crystal, case, functional, remark, contrib. of named motion to band [%]
Q³ α-cristobalite SiO2(101) surface (4.9 SiOH nm⁻²), "band of the symmetric Hf-C stretch of CH bonded to two C and Hf (mixed with the skeletal bend at Hf bonded to five C and three O; one mode per cell) at the reacting site after the step O-Hf(C5H5)(NMe2)(OH)* + H2O → O-Hf(C5H5)(OH)2* + HNMe2 (earlier: HfCp(NMe2)3 binds at O-H and loses NMe2 as HNMe2, then H2O replaces the grafted group's NMe2 with OH, releasing HNMe2), lateral cell size 1.6 nm²", r2SCAN+rVV10, "the product may have lower forms; less sure, as it couples to atoms that were held", 54
amorphous InGaZnO4 surface carrying 6.9 × 10¹⁴ OH/cm², "band of the skeletal bend at N bonded to two C and Si (the higher in wavenumber of 2 such; one mode per cell) at the reacting site before the step O-H* + O-SiH2(NEt2)* → (O)2SiH2* + HNEt2 (earlier: SiH2(NEt2)2 binds at O-H and loses NEt2 as HNEt2), lateral cell size 1.2 nm²", r2SCAN+rVV10, "one small patch, and a learned potential made the glass", 66